First-principles data

Y3InN4 (R-3m) by vdW-DF-cx => calculated energy gap 0.9 eV
HfTi3O8 (C2/m), [001], [010] shear strain component = +1.2% by r2SCAN meta-GGA => calculated energy gap 2.3 eV
Ba2LaTaO6 (C2/m) by GW (G0W0 from PBE) => calculated energy gap 5.0 eV
ZrSnS4, sheet, on the lattice of ZrSnSe4 by HSE06 hybrid DFT => calculated energy gap 1.3 eV
MgZnO2 (Pmn21), +0.5% biaxial strain parallel to (001) by HSE06@PBE => calculated energy gap 3.5 eV [measured: Mg0.5Zn0.5O (alloy): band gap = 4.5 eV (film, metastable solid solution)]
antifluorite Na2Se, -1% [001] uniaxial strain by HSE06@PBE => calculated energy gap 2.9 eV
CrO3 (Ama2) by DFT-LDA => calculated energy gap 1.8 eV [measured: optical gap = 2.0 eV (crystalline)]
Y4SbO4Cl (C2/m) by DFT (PBE) => calculated energy gap 0.0 eV